Simulation summary

DFT-PBEsol gives rhombohedral HfMgH4 in R-3m an E_f of -0.41 eV per atom. r2SCAN with the gap of HSE06, with independent particles gives Nd2Cd6Se9 in P-31m a k (film, λ = 193 nm) of 1.59 and a film RI at 193 nm of 2.21. DFT-HSE06 predicts that orthorhombic Nb2PbO6 in Pbcn has a calculated E_g^dir of 4.29 eV and a calculated E_g^SOC of 4.16 eV. r2SCAN+D4 predicts that trigonal MoZr2 in P-3m1 has a magnetic moment of 0.00 μ_B/atom. r2SCAN, for the best-conducting or the mean polarisation predicts that Sc3O4 in Cmmm has a lowest plasmon energy (best-conducting or mean polarization) of 2.18 eV. DFT-r2SCAN predicts that tetragonal FeTi4Sb2 in I4/mcm has a shear modulus μ of 63 GPa and a Young's modulus of 155 GPa. HSEsol predicts that monoclinic AlAs3Te6 in Cm has an atomic volume of 27.9 Å^3/atom. DFT-r2SCAN gives the trigonal Al3Tc3Hf2Sc4 (01-14) surface in P-3m1 a surface formation energy of 1.87 J/m^2. Boltzmann equation in PET-OMat, on a structure that the potential relaxed and DFT didn't gives rhombohedral MnMg2SiO6 in R3 (temperature: 300) a mean phonon thermal conductivity κ_ph at 300 K from the Peierls-Boltzmann equation with a learned interatomic potential of 16.20 W/(m K), a maximum directional lattice thermal conductivity κ_lat at T = 300 K (BTE with MLIP force constants) of 17.84 W/(m K), a lattice contribution to the thermal conductivity at 300 K, minimized over direction (Boltzmann equation, ML interatomic potential) of 12.93 W/(m K), a κ_ph anisotropy ratio (max/min, 300 K, MLFF + BTE) of 1.38, a direction-averaged LTC in the isotopically pure limit at 300 K (MLP-based phonon BTE) of 16.41 W/(m K) and a MLIP-BTE average phonon linewidth normalized by frequency at 300 K of 1.02 %. DFT-HSE06 predicts that orthorhombic AlSi4C4N in Pmc21 has an electron Fermi-surface complexity factor calculated with the HSE06 hybrid functional of 2.2, a m_e* (HSE06, lightest direction) of 0.26 m_e, a HSE06 conduction-band effective mass in the heavy-mass direction of 2.68 m_e, a minimum vertical separation between the two lowest conduction bands near the CBM (HSE06) of 0.24 eV, an assured Fermi surface complexity factor for electrons from HSE06 of 2.2 and an assured DOS mass m_d* for electrons from HSE06 of 0.77 m_e. DFT-PBEsol predicts that rhombohedral GaFe6Si in R-3m has an intrinsic (phonon-limited) resistivity along the easy transport direction at 300 K of 18.46 micro-ohm cm, an average transport spin polarization P (phonon scattering only) of 55 %, a magnitude of the mean phonon-limited current spin polarization of 55 % and a maximum current spin polarization in any direction (electron–phonon scattering only) of 67 %. DFT-r2SCAN gives monoclinic Cd4Sb4AsP3 in C2 (temperature: 600, doping: 19) a N_v*K* (n-type, 10¹⁹ cm⁻³, 600 K) of 1.9, a ratio of the maximum n-type power factor along the best axis to the worst-axis power factor at the same carrier concentration and 600 K of 6.7, a N_v*K* (p-type, 10¹⁹ cm⁻³, 600 K) of 1.6 and a p-type power factor anisotropy at 600 K (best-axis peak over worst-axis value at the same doping) of 1.8.